DFT results

tetragonal CoMnTeO6 (space group P-42_1m) was studied in r²SCAN+U, where its formation energy equals -1.4 eV per atom.